First-principles data

A C atom (bonded to H and 2 C; one of 3 alike) of intact adsorbed pyridine on (101) face of alpha-cristobalite (SiO$_{2}$) bearing 4.9 fluorine atoms per square nanometer (surface coverage 0.61 nm⁻²) was studied in r2SCAN ΔSCF on r2SCAN+rVV10 geometries (remark: its lab check passed, but had no case like this), where its C 1s core-level binding energy (CLBE, from the surface's pre-adsorption vacuum level, aligned to one measured peak) equals 291.69 eV.